Computed values

Q: What does r2SCAN give for MgS$_2$O$_3$ (#62)?
A: The volume is 14.3 Å³ per atom.

Task: estimate the r2SCAN result for PbIn6Hf(BO3)8 (R-3).
Answer: shear modulus 66 GPa and Young's modulus 175 GPa

Q: What does r2SCAN give for a neutral O-site vacancy (V$_\text{O}$) in Ru$_3$Ba$_4$O$_{10}$ (#64) (oxygen-rich environment)?
A: The formation energy is 3.56 eV.

Task: estimate the r2SCAN result for hexagonal Ti2WMoC4 (P63mc, #186).
Answer: volume 10.2 Å³ per atom

Q: What does HSE06 give for MoMnN$_2$ (#57)?
A: The calculated band gap is 1.24 eV.

Q: What does r²SCAN+rVV10 give for Sc$_{27}$KAs$_{24}$Te$_6$ (#157)?
A: The mean surface energy of the equilibrium shape is 0.45 J/m², the share of the equilibrium shape on its main form of face is 60 %, the flatness of the equilibrium shape is 3.66, the elongation of the equilibrium shape is 1 and the formation energy of a 5 nm particle is -1.420 eV per atom.

Task: estimate the r²SCAN+rVV10 result for BaK$_2$B$_3$CN$_2$ (#5) (remark: the magnetic order is undecided).
Answer: largest atomic moment 0.07 μB, magnetisation 0.04 T and size of the spin polarisation at Fermi level 24 %

Task: estimate the r²SCANh result for Sn$_7$Cs$_8$PoI$_8$O$_{48}$ (#149).
Answer: net magnetic moment 0.00 μB per atom

Task: estimate the PBEsol result for HfTiNbC3 (Imm2).
Answer: net magnetic moment 0.00 μB per atom

Task: estimate the r²SCAN+rVV10 result for the (10-11) facet of Mg$_3$SiTe (#186).
Answer: surface energy 0.68 J/m²

Q: What does r2SCAN give for RbBaHfTaO6 (Cmcm)?
A: The density is 7.55 g/cm³, the energy above competing phases is 53 meV/atom and the cohesive energy is 6.64 eV/atom.

Q: What does r2SCAN give for Zn$_4$Be$_7$Cu (#164)?
A: The formation energy is 0.01 eV per atom.

Task: estimate the r2SCAN result for Pt$_4$Ni$_5$ (#139).
Answer: net magnetic moment 0.65 μB per atom

Task: estimate the r²SCAN+rVV10 result for Al$_4$Ir$_4$Ba (#129).
Answer: bulk modulus 76 GPa

Q: What does r²SCAN+rVV10 give for WMoO6 (P21/m)?
A: The shear modulus is 55 GPa and the Young's modulus is 130 GPa.

Task: estimate the r2SCAN result for Ti4Au4N3 (R-3m).
Answer: formation energy -1.17 eV per atom

Q: What does r2SCAN give for Y$_2$La$_4$Cs$_2$Ge$_5$Se$_7$ (#1)?
A: The density is 4.98 g/cm³, the energy above competing phases is 147 meV/atom, the cohesive energy is 4.61 eV/atom and the states at Fermi level is 0.10 per eV per atom.

Task: estimate the r2SCAN result for ordered In$_{0.2}$Al$_{0.8}$ (#166).
Answer: shear modulus 17 GPa and Young's modulus 47 GPa

Q: What does r²SCAN+rVV10 give for In$_2$CdSiP$_4$ (#121)?
A: The formation energy is -0.31 eV per atom.

Task: estimate the r2SCAN result for the (10-10) surface of AgAu2Al6 (P-3m1).
Answer: surface energy 1.32 J/m²

Q: What does r²SCAN+rVV10 give for ordered In$_{0.25}$Ga$_{0.75}$Te (#10)?
A: The net magnetic moment is 0.00 μB per atom.

Task: estimate the r²SCAN+rVV10 result for Ba$_6$Ge$_3$B$_4$N$_4$ (#6).
Answer: net magnetic moment 0.00 μB per atom

Q: What does a hydrogen-like model (on r²SCAN+rVV10's band mass) give for Br replacing S (Br$_\text{S}$) in AcLuS$_3$ (#62) (remark: a hydrogen-like estimate)?
A: The Br's donor level below the conduction-band bottom, by HSE06 is 0.04 eV and the defect's deepest level by HSE06, from the nearer band edge is 0.04 eV.

Task: estimate the HSE06, as a correction to r²SCAN+rVV10 result for the (010) facet of ZnCd$_2$MgGe$_4$N$_8$ (#1) (against: water) (remark: about 0.5 eV more on a face of like energy).
Answer: ionisation energy by HSE06 6.30 eV and electron affinity by HSE06 3.21 eV